Calculated properties

## IrRu3 (Imm2, no. 44)
DFT-LDA results
density of electronic states g(E) within roughly 0.4 eV on either side of the Fermi level: 0.820 states/eV per atom

## cubic Laves phase CaRh2
WC results
density of electronic states g(E) within roughly 0.4 eV on either side of the Fermi level: 1.029 states/eV per atom

## Sn2Ge3CSi4 (Cm, no. 8)
r²SCAN results
density of electronic states g(E) within roughly 0.4 eV on either side of the Fermi level: 0.087 states/eV per atom

## Mo3B2 (P4/mbm, no. 127), neutral interstitial H atom, cell size N_atoms = 30
GGA-PBE results
density of electronic states g(E) within roughly 0.4 eV on either side of the Fermi level: 0.528 states/eV per atom

## Sc2PCl3 (P4/mmm, no. 123), S dopant on a Cl site (4-fold site), doped with 16.7% sulfur
GGA-PBEsol results
remark: doubtful
density of electronic states g(E) within roughly 0.4 eV on either side of the Fermi level: 0.320 states/eV per atom

## SnC (R3m, no. 160)
BLYP results
density of electronic states g(E) within roughly 0.4 eV on either side of the Fermi level: 0.074 states/eV per atom

## bcc W
DFT-LDA results
density of electronic states g(E) within roughly 0.4 eV on either side of the Fermi level: 0.492 states/eV per atom

## BaPd2BiAs (P4mm, no. 99)
TPSS results
density of electronic states g(E) within roughly 0.4 eV on either side of the Fermi level: 0.588 states/eV per atom

## TaWS4 (P-6m2), P substituting for S (next to 3 Ta), 1 in 16
GGA-PBEsol results
density of electronic states g(E) within roughly 0.4 eV on either side of the Fermi level: 0.345 states/eV per atom

## Si4GeC3 (P-43m, no. 215), As dopant on a Ge site, 1/4 substitution
r²SCAN results
density of electronic states g(E) within roughly 0.4 eV on either side of the Fermi level: 0.042 states/eV per atom

## rhombohedral Sb (R-3m), neutral Sb vacancy, 32-atom cell
GGA-PBE results
density of electronic states g(E) within roughly 0.4 eV on either side of the Fermi level: 0.348 states/eV per atom

## HfTi2VO8 (Cmmm, no. 65), neutral missing Ti atom, cell size N_atoms = 24
GGA-PBEsol results
remark: doubtful: the average over energy may be far from the value at the Fermi level itself, and can even change the other way
density of electronic states g(E) within roughly 0.4 eV on either side of the Fermi level: 0.341 states/eV per atom

## MoSiC2 (P3m1, no. 156), neutral missing Si atom (site 2 of 2), cell size N_atoms = 32
r²SCAN results
density of electronic states g(E) within roughly 0.4 eV on either side of the Fermi level: 0.421 states/eV per atom

## Si3C (P-4m2, no. 115), (001) biaxial strain, ε_∥ = +1.2%
WC results
density of electronic states g(E) within roughly 0.4 eV on either side of the Fermi level: 0.139 states/eV per atom

## PtNi2 (P-3m1, no. 164)
DFT-LDA results
density of electronic states g(E) within roughly 0.4 eV on either side of the Fermi level: 1.495 states/eV per atom
spin polarization near E_F: -58.87 %
largest single-site spin moment (m_max): 0.739 μ_B

## SrCu2Ge2 (I4/mmm, no. 139), neutral missing Ge atom, cell size N_atoms = 25
GGA-PBEsol results
density of electronic states g(E) within roughly 0.4 eV on either side of the Fermi level: 0.367 states/eV per atom

## ordered Ga0.5In0.5Sb (Cm, no. 8)
r²SCAN+rVV10 results
density of electronic states g(E) within roughly 0.4 eV on either side of the Fermi level: 0.384 states/eV per atom

## Ca2Y2CAs2 (P-6m2, no. 187), Se dopant on an As site, doped with 25% selenium
GGA-PBE results
remark: doubtful
density of electronic states g(E) within roughly 0.4 eV on either side of the Fermi level: 0.338 states/eV per atom

## Hf2Ru2AsP (P-6, no. 174)
DFT-LDA results
density of electronic states g(E) within roughly 0.4 eV on either side of the Fermi level: 0.472 states/eV per atom

## Li7Pb2 (Cmmm, no. 65), Cd dopant on a Pb site (next to 13 Li and 1 Pb), 1/8 substitution
PW91 results
density of electronic states g(E) within roughly 0.4 eV on either side of the Fermi level: 0.224 states/eV per atom

## alpha′-Ag3In (Pm-3m), neutral In vacancy, 32-atom cell
PBE+D3(BJ) results
remark: doubtful
density of electronic states g(E) within roughly 0.4 eV on either side of the Fermi level: 0.298 states/eV per atom

## SrAuSi3 (I4mm, no. 107), +0.75% biaxial strain in the (001) plane, indexed on the ordered cell
r²SCAN results
density of electronic states g(E) within roughly 0.4 eV on either side of the Fermi level: 0.236 states/eV per atom

## CaPt3O4 (Pm-3n, no. 223), neutral missing O atom, cell size N_atoms = 32
GGA-PBEsol results
density of electronic states g(E) within roughly 0.4 eV on either side of the Fermi level: 0.311 states/eV per atom

## CaPd3O4 (Pm-3n, no. 223)
GGA-PBEsol results
density of electronic states g(E) within roughly 0.4 eV on either side of the Fermi level: 0.185 states/eV per atom